- tBuNH2 adsorbed on TiN(111), with a full layer of NH in the places of the next N, adsorbed without dissociation, 1.08/nm²: r2SCAN+rVV10 (remark: an idealized termination) net QTAIM charge of the adsorbate -0.01 e, change in work function on adsorption (ΔΦ) 0.17 eV
- fluorine incorporated in place of oxygen in the amorphous InGaZnO4 network, O site, d(Ga–O) = 1.85, 1.86 Å and d(Zn–O) = 2.11 Å in the defect-free cell: HSE06 (relaxed in HSE06) (remark: a learned potential made the glass; not checked against measurements; one site in one model) energy of the oxygen vacancy filling reaction with half a molecule of F2 (defect charge 0 unfilled and +1 filled, Fermi level at the conduction band minimum, negative if favoured) -4.40 eV, energy of the oxygen vacancy filling reaction with half a molecule of F2 (defect charge +2 unfilled and +1 filled, Fermi level at the conduction band minimum, negative if favoured) -4.66 eV
- N-bonded H_i⁺ at the (10-10) 180° domain wall in w-AlN, IDB*-type inversion domain wall (zigzag), defect in the +1 charge state, areal defect density 1/185 Å⁻², flat-wall migration: HSE06 on r2SCAN+rVV10 geometries (remark: not checked against measurements; the path didn't fully converge; uncorrected for its images' field, which can attract the wall) E_b (wall step through the defect, easier direction) 4.967 eV, energy barrier for the domain wall to step through the defect in the harder direction 5.722 eV, overall migration barrier of the domain wall past the defect in the easier direction 6.491 eV, ΔE_barrier for the DW to pass the defect, overall, harder direction 6.585 eV
- (110)-oriented silicon in which every top surface atom carries one H atom, etch step (*Si)(*SiH)SiF2 + HF(g) + NH3(g) → (*SiH)SiF3 + *SiH + NH3(g) (HF breaking the Si-Si back bond, with NH3 as the proton's relay; once the site has reacted with 1 HF), 1.25 nm² supercell: HSE06-D3(BJ)//r2SCAN+rVV10 (remark: its k-points omit Γ, so the gap may be too wide) theoretical HOMO–LUMO gap of the thin slab before the step, including surface states 2.49 eV, slab HOMO energy vs. vacuum before the reaction step -5.75 eV, E_LUMO (slab, before reaction, vs. vacuum) -3.26 eV, theoretical HOMO–LUMO gap of the thin slab after the step (including surface states, any gaseous product removed) 2.55 eV, highest occupied energy level of the slab relative to vacuum after the reaction step and removal of any gaseous product -6.03 eV, bottom of the slab's unoccupied states relative to vacuum at the end of the step, with any evolved gas removed -3.48 eV
- hydroxylated α-cristobalite SiO2(101) with 4.9 single silanols per nm², reaction Al-O-H* + HfCl4 → Al-O-HfCl3* + HCl (next cycle's ligand exchange; following O-H* + AlMe3 → O-AlMe2* + CH4 and then O-AlMe2* + H2O → O-AlMe(OH)* + CH4 and then O-AlMe(OH)* + H2O → O-Al(OH)2* + CH4; the grafted Al is bonded to one O and one OH of the surface), surface cell area 1.63 nm²: r2SCAN+rVV10 Bader net atomic charge on the reacting O atom, transition state -1.47 e, Bader net atomic charge on the reacting H atom, transition state 0.36 e, Bader net atomic charge on the reacting Hf atom, transition state 2.55 e, Bader net atomic charge on the reacting Cl atom, transition state -0.34 e
- cubic tantalum (space group Im-3m), migration of the Al_Ta–V_Ta pair, path: the lowest for long-range travel: RPBE (remark: a rival form or path lies close; the same calculation in PBEsol missed its lab check) volume of migration, defined as +∂E_m/∂p 0.6 Å³, rate of change of the diffusion barrier with equibiaxial tensile strain in the (110) plane, lowest value over orientations -42 meV/%, strain derivative of the migration barrier for biaxial strain in the (110) plane (tensile positive), maximum over orientations 30 meV/%, minimum strain derivative of the migration barrier over orientations, uniaxial stress along [100] (tensile strain positive) -2 meV/%, maximum strain derivative of the migration barrier over orientations, uniaxial stress along [100] (tensile strain positive) -1 meV/%
- lone Ag adatom on otherwise adsorbate-free α-Al2O3(0001): HSE06//r2SCAN+rVV10 (remark: the same calculation in r2SCAN+rVV10 missed its lab check on barriers) hopping barrier along the easiest diffusion direction 0.171 eV
- amorphous In-Ga-Zn oxide (In:Ga:Zn = 1:2:1), H atom (neighbours Zn at 1.78 Å (which has 4 O); nearest O at 2.42 and 2.43 Å) with the most spin in its sphere at interstitial H (charge 0; as H on metal; nearest metals Zn at 1.8 Å, Ga at 2.5 Å, Ga at 2.9 Å, Ga at 3.0 Å and Ga at 3.1 Å): LAK on r2SCAN geometries (remark: a learned potential made the glass; this form is never the stable one in HSE06) s-projected atomic spin population (PAW sphere) 0.294 electrons
- gaseous tetrakis(dimethylamido)molybdenum (Mo(NMe2)4), N atom (bonded to 2 C and Mo; one of 4 alike), in the isolated-molecule limit: r2SCAN+rVV10 N–C bond length 1.45 Å, N–Mo bond length 1.94 Å
- Ge(100)-(2×1), with one OH and one H on each dimer, and every OH on the same side of the row, band of the rock of CH3 bonded to Si (the highest in wavenumber of 3 such; 3 modes per cell) at the reacting site after the step O-H* + SiMe3(NMe2) → O-SiMe3* + HNMe2, 1.3 nm² cell: rev-vdW-DF2 (remark: the product may have lower forms) harmonic vibrational frequency (intensity-weighted average) 836 cm⁻¹
- a free-standing (001) film of 6 cation layers cut from polar orthorhombic (Pca21) HfO2, polar axis c, with 2 × (O replaced by 2 F) on each face per 26 Å² cell, faces named by its polarization as cut: HSE06 on r2SCAN+rVV10 geometries (remark: not checked against measurements; the film left that phase as it relaxed, and what it became depends on the search; the k-mesh can miss a band edge) ionisation potential at the positive polar surface 8.53 eV, ionisation energy I of the surface with negative bound charge 8.54 eV, electron affinity (EA) on the face with positive polarisation charge 2.72 eV, depth of the conduction band minimum below the vacuum level of the negative polar face 2.72 eV, theoretical electronic band gap (counting any surface states) 5.82 eV
- amorphous Ga2O3, Ga atom (bonded to 4 O; 3.40 Å from the defect) at an O vacancy (charge +2; the missing O was bonded to 3 Ga; nearest metals Ga at 2.1 Å, Ga at 2.1 Å, Ga at 2.3 Å, Ga at 2.7 Å and Ga at 3.1 Å): HSE06 on r2SCAN geometries (remark: such values missed their lab check; a learned potential made the glass) C_Q(⁷¹Ga) -25.3 MHz